r2SCAN+rVV10 on rescaled PBEsol geometries gives (110) cleavage with Pd replacing Fe atoms at the fracture plane in Fe (iron) in Im-3m (1 Pd per 4 primitive in-plane unit cells (planar density 4.55 × 10¹⁴ cm⁻²), electrically neutral cell, fracture plane between layers initially 1.97 Å apart) (remark: the same calculation in PBEsol missed its lab check) a change in the relaxed work of separation per Pd atom (its segregation energy from the crystal to the new surface, negative if it embrittles) of -0.66 eV and a relative change in the relaxed work of separation (from the pure crystal's) of -7.9 %.